DFT results

| compound | space group | system | method | density of states within about 0.4 eV of the Fermi level [states/eV per atom] |
|---|---|---|---|---|
| C$_6$TiZr$_5$ | P$\bar{1}$ | Cl atom occupying a C lattice site (next to 6 Zr), 1 in 18 | r2SCAN meta-GGA | 0.173 |
| CaCuMg | P4/nmm | - | optB88-vdW | 0.585 |